DFT results

With r²SCAN, we obtain for orthorhombic Ag3Sr4Ge [Pmm2] a Fermi-level DOS projected onto Sr 4d orbitals (per eV per Sr atom) of 0.62, a Fermi-level DOS projected onto Ag 4d orbitals (per eV per Ag atom) of 0.034, a Fermi-level DOS projected onto Ge 4s orbitals (per eV per Ge atom) of 0.023 and a Fermi-level DOS projected onto Ge 4p orbitals (per eV per Ge atom) of 0.86.
Calculations on monoclinic InCdF3 [C2/m] with r2SCAN+rVV10 yield an effective mass m_n* for electrons 19° away from the c axis of 0.42 m_e, an electron effective mass along [010] of 0.56 m_e and an effective electron mass at 19° to the a* axis of 0.91 m_e.
Calculations on rhombohedral zinc thiogallate [R-3m] with r2SCAN+rVV10 shifted to the HSE06 gap yield a static index of refraction (electronic only) of 2.44, a high-frequency dielectric constant ε_∞ of 5.95, an index of refraction at 589 nm of 2.56, a Δn(λ → ∞) of 0.123, a birefringence at a wavelength of 589 nm of 0.141 and an energy at which direct absorption first reaches 1 per micrometre of 2.70 eV.
Calculations on RaGdB12 [P4/mmm] with r²SCAN yield a D(E_F) of 0.086 per eV per atom.
With HSE06, we obtain for monoclinic PbCa2BaCl8 [P2/m] a calculated bandgap of 5.3 eV.
With r²SCAN, we obtain for monoclinic Sn2ZnZr8 [C2/m] a Zr 4d electron count per atom (filled states) of 3.2, a centre of gravity of the occupied Zr 4d states with respect to the Fermi energy of -1.45 eV, a Zn 3d electron count per atom (filled states) of 9.9, a centre of gravity of the occupied Zn 3d states with respect to the Fermi energy of -6.77 eV, a Sn 5s electron count per atom (filled states) of 1.3 and a centre of gravity of the occupied Sn 5s states with respect to the Fermi energy of -8.03 eV.
Calculations on Hg2Ge2AsP3 [C2] with r²SCAN yield an average Bader volume of Hg of 25.7 Å3, an average Bader volume of Ge of 17.7 Å3, an average Bader volume of As of 26.3 Å3 and an average Bader volume of P of 24.0 Å3.
With r2SCAN+U, we obtain for MnF3 [Pm-3m] an absorption cross section per unit volume of a small sphere in water from 400 to 700 nm of 33 μm²/μm³ and an absorption cross section per unit volume of a small sphere in water from 700 to 1350 nm of 32 μm²/μm³.
Calculations on H2Te2O3F4 [Fdd2] with r2SCAN+rVV10 yield a ΔE_f of -1.7 eV atom⁻¹.
With r²SCAN, we obtain for hexagonal Rh9Sr2B6 [P6/mmm] a (ρλ)_max (worst transport axis) of 24.8 ×10⁻¹⁶ Ω m².
Calculations on orthorhombic AlNiV [Cmcm] with r²SCAN (remark: metallic, and in good metals electrons carry most of the heat) yield a ratio of bulk to shear moduli (K/G) of 2.05, a v_l of 6.51 km s⁻¹, a speed of sound (transverse waves) of 3.54 km s⁻¹, an average speed of sound of 3.95 km s⁻¹, a Debye temperature θ_D of 508 K and a minimum lattice thermal conductivity of 1.4 W/(m·K).
Calculations on rhombohedral Al7Cu2Y3 [R-3m] with r²SCAN yield an interband contribution to ε_2 at 3 eV of 17 and an interband contribution to ε_2 at 5 eV of 7.3.
With HSE06, we obtain for tetragonal AuPt2Rh [P4/mmm] a calculated bandgap of 0.0 eV.
With r²SCAN, we obtain for Ti5Bi2As2 [Cmce] an As 4s electron count per atom (filled states) of 1.5, a centre of gravity of the occupied As 4s states with respect to the Fermi energy of -12.21 eV, an As 4p electron count per atom (filled states) of 3.8 and a centre of gravity of the occupied As 4p states with respect to the Fermi energy of -4.43 eV.
With r²SCAN, we obtain for monoclinic Ni4TiZr2As4 [Pm] (remark: metallic, and in good metals electrons carry most of the heat) a ratio of bulk to shear moduli (K/G) of 2.00, a v_l of 5.72 km s⁻¹, a speed of sound (transverse waves) of 3.13 km s⁻¹, an average speed of sound of 3.49 km s⁻¹, a Debye temperature θ_D of 417 K and a minimum lattice thermal conductivity of 1.1 W/(m·K).
With r²SCAN, we obtain for hexagonal SnTa2B [P6_3/mmc] a zz component of the B electric-field-gradient tensor in its principal axis system of 0.03 ×10²¹ V/m².
With r²SCAN, we obtain for monoclinic Pd5CoTi6 [C2/m] a (ρλ)_max (worst transport axis) of 35.2 ×10⁻¹⁶ Ω m².
Calculations on Na2VSiO4(CO3) [P21/m] with r2SCAN+U yield an average Bader charge of Na of 0.90 e, an average Bader charge of V of 2.26 e, an average Bader charge of Si of 3.32 e, an average Bader charge of C of 2.38 e and an average Bader charge of O of -1.39 e.
With r²SCAN, we obtain for monoclinic PdAg2F8 [P2_1/c] a Curie point temperature of 38 K, a mean-field critical temperature of 55 K, a paramagnetic Curie temperature θ_p of 55 K, a bandwidth of spin-wave excitations of 51 meV, a spin-wave exchange stiffness D of 74 meV Å² and a micromagnetic exchange constant of 0.42 pJ/m.
Calculations on Sc4Mg5 [I4/mmm] with r²SCAN yield a net magnetic moment μ of 0.0 Bohr magnetons per atom.
Calculations on orthorhombic Y2CeS5 [Cmcm] with r2SCAN+rVV10 yield a conduction-band density-of-states effective mass of 25 m_e, a conduction band effective density of states N_c at 300 K of 3.1e+21 cm^-3, an energy separation between the two lowest conduction bands of 0.00 eV, a valence-band hole effective mass of 1.1 m_e, a density of states effective mass of holes of 2.5 m_e and a N_v at 300 K of 1e+20 cm^-3.
Calculations on trigonal K3AcB2O6 [P-3m1] with HSE06 yield a calculated bandgap of 4.4 eV.
With r²SCAN, we obtain for hexagonal Ga3RhNi2Hf3 [P-62m] an average Bader charge of Hf of 1.62 e, an average Bader charge of Ni of -1.35 e, an average Bader charge of Rh of -1.27 e and an average Bader charge of Ga of -0.30 e.
Calculations on Cs3La2AcSe6 [C2/m] with r2SCAN+rVV10 yield a conduction-band effective mass of 0.56 m_e.